- AlN(10-10), with one NH2 on each top Al and one H on each top N, surface N atom (bonded to 2 H and Al, and to B of the adsorbate; donating 2 H bonds to N; 0.1 Å above the adsorbate-free surface's top heavy atom) beside intact adsorbed BCl3, coverage 1.08 per nm²: r2SCAN ΔSCF on r2SCAN+rVV10 geometries (remark: its lab check passed, but had no case like this) N 1s core-level binding energy (CLBE, from the surface's pre-adsorption vacuum level, aligned to one measured peak) 403.74 eV, N 1s core-level shift with respect to the substrate line 2.87 eV, N 1s core-level shift excluding final-state screening, relative to the same line of the substrate 1.90 eV, final-state (screening) contribution to the N 1s binding energy shift from the substrate line 0.97 eV
- bare α-Al2O3(0001), one impact of a neutral 50 eV Ar atom, incident along the normal, aimed at a point 0.1 Å from the highest Al atom, on a line that passes 0.10 Å from Al at the top and 1.61 Å from O 0.1 Å below the top, slab at 0 K, depths below the host's highest atom, negative above it: r2SCAN molecular dynamics (remark: one trajectory, not a mean) projectile depth d(t = 0.8 fs) -3.87 Å, projectile depth d(t = 5 fs) -3.22 Å, projectile depth d(t = 9.2 fs) -2.57 Å, projectile depth d(t = 13.4 fs) -1.92 Å, projectile depth d(t = 18.5 fs) -1.22 Å, projectile depth d(t = 19.4 fs) -1.14 Å
- H3O⁺-assisted acid hydrolysis of the Ge-Ge σ bond in GeH(OH)2-GeH3 in water (cluster model of germanium), reactants plus 3 explicit H2O, etchant conc. 1 M, direct non-adduct route: r2SCAN-D4/SMD//B3LYP-D4 (remark: this method missed its lab check; the change with temperature is unreliable; probably too high, as the hydronium must stay beside the bond; ωB97M-V's barriers for Ge and SiGe are far above those from measured etch rates) decadic logarithm of the Eyring–Polanyi rate per bond in s⁻¹ at 80 °C with etchant at 1 mol dm⁻³ -15.8, decadic logarithm of the Eyring–Polanyi rate per bond in s⁻¹ at 160 °C with etchant at 1 mol dm⁻³ -12.6
- copper dialuminide (CuAl2) [I4/mcm, no. 140], suspended (101)-oriented film, 0.75 nm in thickness,, 12-atomic-layer slab, both surfaces Al-terminated, unrelaxed spacing of 0.34 Å to the subsurface Cu layer, ordered F adlayer (4.3 atoms/nm²) on the top surface, T = 300 K, transport along [1-1-1]: RPBE on rescaled r2SCAN geometries (remark: not checked against measurements) ballistic conductance per unit width G/W 5.76 G₀/nm, ballistic electrical conductance divided by cross-section area 0.585 ×10¹⁵ S/m², area-normalized ballistic conductance relative to bulk 0.602, σ/σ_bulk in the constant relaxation time approximation with τ = τ_bulk 0.310, ballistic conductance relative to the clean film along the same crystal direction 0.919
- In-Ga-Zn oxide (amorphous, 3:1:1 metal atomic ratio), Ga atom (bonded to 4 O; to 5 O without the defect; 3.89 Å from the defect) at an O vacancy with one H 2.7 Å away (charge -1; as H on metal; the missing O was bonded to 2 In and 1 Ga; the metals nearest to the vacant site are In at 1.5 Å, Ga at 1.7 Å, In at 2.9 Å, Zn at 3.2 Å and In at 3.3 Å): LAK on r2SCAN geometries (remark: such values missed their lab check; a learned potential made the glass; metals trap two of the electrons, and in HSE06 such forms are almost never as stable as charge +1; includes a lasting rearrangement of the glass) nuclear quadrupole coupling constant C_Q of ⁷¹Ga -27.7 MHz
- amorphous Ga-Zn oxide (Ga:Zn = 1:2), O atom (bonded to 1 Ga and 2 Zn; to 1 Ga and 3 Zn without the defect; 2.87 Å from the defect) at an O vacancy holding two H (charge 0; as two H on metals; the missing O was bonded to 1 Ga and 3 Zn; nearest metals Zn at 2.0 Å, Ga at 2.2 Å, Zn at 2.3 Å, Zn at 2.3 Å and Ga at 3.3 Å): r²SCAN (remark: such values missed their lab check; a learned potential made the glass) ¹⁷O quadrupole coupling constant (C_Q) 4.70 MHz, EFG asymmetry parameter η 0.68
- N_O near the a-SiO2/a-InGaZnO4 interface, site in the amorphous InGaZnO4 film, 2.5 Å off interface 1, bonds to 1 gallium, 1 indium and 1 zinc: HSE06 (remark: one site in one model; a metastable level; a nearby site is lower; a lower state of another sort isn't counted; includes a wider rearrangement of the stack; not converged with the cell's size; this method missed its lab check; includes rebonding) ε_vert(+2→+3) − E_VBM(a-InGaZnO4) -0.02 eV, reorganization energy in the final charge state, q = +2 → +3 1.33 eV, ΔQ (+3/+2) 23.9 amu^½ Å
- diamond cubic elemental silicon [Fd-3m, no. 227], Zn_Si–Sn_Si pair, total magnetic moment 1 μB for q = -1 and 0 μB for q = -2: r²SCAN (remark: this method missed its lab check) trap level E_t − E_v (−/2−) 0.73 eV, trap depth E_c − E_t (−/2−) 0.05 eV
- clean (111) surface of aluminum, surface Al atom (bonded to 7 Al, and to F of the adsorbate; 0.3 Å above the adsorbate-free surface's top heavy atom) beside reacted SF6 (split into F3S (with no bond to the surface) and 3 × F (on Al)), surface coverage 0.91 nm⁻²: PBEsol ΔSCF on r2SCAN+rVV10 geometries (remark: its lab check passed, but had no case like this; other products may be lower) Al 2p3/2 binding energy (referenced to the Fermi level, calibrated to one measured line) 72.94 eV, Al 2p3/2 core-level shift with respect to the substrate line 0.30 eV
- bare monoclinic-phase ZrO2 (-111) substrate, O atom (bonded to C and Al, and to Zr of the surface) of intact adsorbed AlMe2(OiPr), surface coverage 0.75 nm⁻²: r2SCAN ΔSCF on r2SCAN+rVV10 geometries (remark: its lab check passed, but had no case like this) O 1s core-level binding energy (CLBE, from the surface's pre-adsorption vacuum level, aligned to one measured peak) 536.87 eV, O 1s core-level shift with respect to the substrate line 1.72 eV, O 1s core-level shift excluding final-state screening, relative to the same line of the substrate 0.76 eV, final-state (screening) contribution to the O 1s binding energy shift from the substrate line 0.96 eV
- non-crystalline Ga2O3, O atom (bonded to 3 Ga; 3.67 Å from the defect) at interstitial H (charge -1; as H on metal; nearest metals Ga at 1.5 Å, Ga at 2.6 Å, Ga at 3.4 Å, Ga at 3.4 Å and Ga at 3.5 Å): LAK on r2SCAN geometries (remark: such values missed their lab check; a learned potential made the glass; usually not the lowest form at this charge) ¹⁷O quadrupole coupling constant (C_Q) 4.95 MHz
- bilayer of GaSe-type GaInSe2 (Se-Ga-In-Se from the bottom) sliding from AbbA BaaB to AbbA CbbC stacking, site order: bottom to top, uppercase = anion: optB86b-vdW (remark: not checked against measurements; sensitive to the choice of valence shells) interlayer binding energy (in AbbA CbbC stacking) 18.88 meV/Å², barrier to interlayer sliding starting from AbbA CbbC stacking 18.80 meV per unit cell, sliding barrier per area (out of AbbA CbbC stacking) 1.432 meV/Å², sliding barrier out of AbbA BaaB stacking 14.31 meV per unit cell, peak interlayer shear stress (out of AbbA CbbC stacking) 324 MPa
- zirconium disilicide (ZrSi2) [Cmcm, no. 63], sulfur trapped by the zirconium vacancy, S surrounded by 2 Si and 5 Zr, with matrix Si pushed off the lattice sites: RPBE on rescaled r2SCAN geometries (remark: not checked against measurements) E_b of interstitial S to the vacancy (no ZPE, E_b > 0 for attraction) 2.24 eV, trapping energy of interstitial sulfur at the vacancy (positive if trapping is favourable, including r2SCAN zero-point energy) 2.24 eV
- fluorinated wurtzite ZnO(0001), with 5.6 bridging F per nm², etch step *ZnF2 + *O + HF(g) + H2O(g) → *ZnF2-F + *O-H + H2O(g), where F is shared with Zn and Zn (HF splitting its H-F bond over ZnF2 and O, with H2O as the proton's relay), 1.08 nm^2 surface supercell: HSE06-D3(BJ)//r2SCAN+rVV10 (remark: not checked against measurements; a higher saddle may lie on the way; other bonds change too; the barrier may be largely the molecule's release from another site; the polar slab has an unscreened field; the product isn't quite the equation's) E_TS − E_products(ads) 1.16 eV
- reaction Mo(C6H6)* → Mo(cyclo[CCHCHCHCHCH])* + H* on Si-terminated Mo3Si(110) precovered with 17.7 Si per nm², cell cross-section 1.35 nm^2: harmonic transition-state theory on RPBE//rev-vdW-DF2 (remark: the surface itself rearranges; the layer rearranges into a lower form than its reference; the barrier may be far too high, as the path may not begin at the reactant's lowest pose; the search may have missed a lower arrangement of the layer; the barrier may be too low, as DFT didn't follow the whole path) log10 k_b (s⁻¹ per site, unit coverages) at 300 °C 3.4
- c-indium sesquioxide, Cd_In, charge 0, spin 1/2, on the In site with 6 O at a mean 2.19 Å, about C2 symmetry, nucleus: In with 6 O at 2.13 to 2.20 Å, 4.14 Å from the atom with the most spin, mean of 2 alike: DD-PBE0 on HSE06 geometries C_Q(¹¹⁵In) 153 MHz, local spin population from Voronoi analysis -0.001 electrons
- (111) face of bare gold, ordered monolayer of the phosphonic acid C4H11O3P (R-PO(OH)2 → RPO3* + H2, R = butyl), molecules packed at 3.43 per nm², 1 to a cell: rev-vdW-DF2 (remark: without the herringbone reconstruction) number of gauche defects in the chains 0 per cell, average number of bonds formed with the substrate 3 per molecule, mean d(O_mol–Au_surf) 2.15 Å
- surface step CHC(O)CHC(O)O* + O* → CC(O)CHC(O)O* + OH* on the (111) face of platinum: RPBE//rev-vdW-DF2 (remark: not checked against measurements) reaction energy with each species adsorbed separately 0.01 eV
- monoclinic HfO2(-111), OH-terminated with 2.3 terminal and 2.3 bridging groups per nm², where F substitutes for OH at 3.1 per nm², recoil ejection of HfF from the surface, E_kick = 20.18 eV away from the surface along its normal, on HfF as a whole incl. bridging ligands, single run, 6 Hf-O and 1 F-Hf anchoring bonds, Hf 2.01 Å below the topmost atom, 1.31 nm² cell, 0 K, fragment tracked as kicked atoms with attached ligands, dissociated ones removed: r2SCAN molecular dynamics (remark: may be off, as the trajectory didn't conserve energy well) normal-component kinetic energy of the leaving fragment at 135.95 fs 1.66 eV, normal-component kinetic energy of the leaving fragment at 177.26 fs 1.24 eV, normal-component kinetic energy of the leaving fragment at 242.12 fs 0.89 eV, normal-component kinetic energy of the leaving fragment at 305.22 fs 0.63 eV, normal-component kinetic energy of the leaving fragment at 385.5 fs 0.42 eV
- loss of one O atom from adsorbed CF3CO to the Ir(111) surface, leaving CCF3* and O*, at an oxygen precoverage of 5.8 atoms per nm², cell cross-section 1.03 nm^2: rev-vdW-DF2 (remark: this method missed its lab check on clean surfaces' barriers; the barrier may be too high, as the path starts above the reactants' lowest state) intrinsic activation energy of the surface step, from the adsorbed reactant 1.90 eV, reverse reaction barrier with respect to separately adsorbed products 1.70 eV, ΔΔE_TS (covered − clean, each vs. gas phase) 0.75 eV
- In-Ga-Zn oxide (amorphous, 10:1:1 metal atomic ratio), O atom (neighbours Zn at 1.92 Å (which has 4 O), In at 2.06 Å (5 O), In at 2.14 Å (6 O)), quenched sample #3, defects: none, rearranged to lower energy, broadening: 1 eV, energy calibration: measured ZnO peak: r2SCAN with half a core hole (remark: not checked against measurements; a learned potential made the glass) O K-edge XANES peak height (absolute cross section, peak 1 of 3) 0.80 Mb, maximum cross-section σ_max of O K-edge absorption peak 2 of 3 1.02 Mb, O K-edge XAS peak height (absolute cross section, 3rd of 3 peaks) 0.45 Mb
- B diffusion along the Σ7 (321)[-111] symmetric tilt grain boundary in bcc W: PBEsol (remark: the same calculation in r2SCAN missed its lab check) excess energy of B on a substitutional site over the most favorable B configuration there 1.81 eV, relative energy of interstitial B, referenced to the most stable B state there 0.00 eV
- rhombohedral LaAlO3 [R-3c], Sr on La's site, net spin 1 μB at charge 0 and 0 μB at charge -1: HISS + one-dimensional multiphonon theory with HSE06 coupling (remark: from an extrapolated curve; other routes probably dominate; near or past the s-wave limit, so it only shows fast capture; such values missed their lab check badly, and real capture can be far faster) direct MPE hole capture cross section at 300 K (initial charge -1) 2.1e-14 cm²
- wurtzite ZnS with Mg on 25% of the cation sites, stress-free, one quasi-random Zn36Mg12S48 cell, single domain: r²SCAN (remark: not checked against measurements) d33 3.6 pm/V, d31 -2.0 pm/V, d15 -5.3 pm/V, substrate-clamped piezoelectric response d33,f along c 2.22 pm/V